Computed values

| crystal | system | theory | remark | result |
|---|---|---|---|---|
| InGaZnO4 in a low-density amorphous state at 5.24 g/cm³ | Ga atom (bonded to 4 O; 2.99 Å from the defect) at interstitial H (charge -1; as H on metal; nearest metals Zn at 1.6 Å, Zn at 1.7 Å, Ga at 3.0 Å, In at 3.1 Å and Zn at 3.1 Å) | r2SCAN | not checked against measurements; a learned potential made the glass; usually not the lowest form at this charge; includes a lasting rearrangement of the glass; without the cell's charged background, about 0.2 eV higher per unit of positive charge; with the core hole its sign may differ | initial-state Ga 1s core-level binding energy shift relative to the Ga average in the defect-free film -0.23 eV; initial-state ΔBE(Ga 1s) vs. the same atom without the defect 0.51 eV |
| a-In-Zn-O (cation ratio In:Zn = 1:3) | In atom (bonded to 5 O at 2.07 to 2.16 Å), defect-free, quenched sample 2 | LAK on r2SCAN geometries | such values missed their lab check, which had only other elements; a learned potential made the glass | C_Q(¹¹⁵In) 99 MHz |
| gaseous Mo(PF3)3 | name: tris(trifluorophosphine)molybdenum | binary-encounter-Bethe (BEB) theory on Hartree-Fock orbitals with an ωB97M-V threshold | not checked against measurements; Hartree-Fock's electronic state may differ from DFT's | peak electron-impact TICS 20.3 Å²; peak position of the electron-impact ionization cross section 103 eV |
| hydroxylated α-cristobalite SiO2(101) (4.9 OH/nm², single silanols) | etch step (*O)3SiCl + HF(g) + H2O(g) → (*O)2SiClF + *OH + H2O(g) (HF breaking the Si-O back bond, with H2O as the proton's relay), 1.63 nm² cell | r2SCAN+rVV10 | - | Si-F distance at the transition state (a bond that the reaction forms) 1.71 Å; O-H distance at the transition state (a bond that the reaction forms, shorter of two) 0.99 Å; O-H distance at the transition state (a bond that the reaction forms, longer of two) 1.86 Å; fluorine–hydrogen separation in the transition state for the bond that breaks 1.69 Å; oxygen–hydrogen separation in the transition state for the bond that breaks 1.00 Å; silicon–oxygen separation in the transition state for the bond that breaks 1.76 Å |
| zinc blende GaN doped with 33.3% La on the cation sites | stress-free, one quasi-random Ga32La16N48 cell | PBEsol | not checked against measurements; sensitive to the k-mesh or electronic state | ΔE relative to wurtzite 40.4 meV per formula unit |
| gas-phase reaction Ga(NEt2)3 → GaH(NEt2)2 + EtN=CHMe | - | ωB97M-V//PBE0-D3(BJ) | not checked against measurements | ΔH‡_298K for a single step 164.0 kJ/mol; single-step barrier height in Gibbs free energy at 298 K and 1 bar 167 kJ/mol; single-step barrier height in Gibbs free energy at 500 K and 1 bar 169 kJ/mol; single-step barrier height in Gibbs free energy at 700 K and 1 bar 170 kJ/mol |
| a-In-Ga-O (cation ratio In:Ga = 1:5) | O atom (bonded to 1 In and 2 Ga; 3.70 Å from the defect) at an O vacancy holding one H (charge +1; as H on metal; the missing O was bonded to 1 In and 3 Ga; nearest metals Ga at 2.0 Å, In at 2.3 Å, Ga at 2.4 Å, Ga at 2.9 Å and In at 3.6 Å) | HSE06 on r2SCAN geometries | such values missed their lab check; a learned potential made the glass | C_Q (e²qQ/h) of ¹⁷O 5.93 MHz |
| HfO2:Ca,Mo (6.25 and 6.25 cat%, respectively) in the monoclinic P21/c phase | stress-free, one quasi-random Hf28Ca2Mo2O64 cell | r2SCAN+rVV10 | - | effective coordination number of Ca 6.6; mean bond distance of Ca to its bonded neighbours 2.277 Å; effective coordination number of Hf 6.6; mean bond distance of Hf to its bonded neighbours 2.123 Å; effective coordination number of Mo 6.1; mean bond distance of Mo to its bonded neighbours 1.962 Å |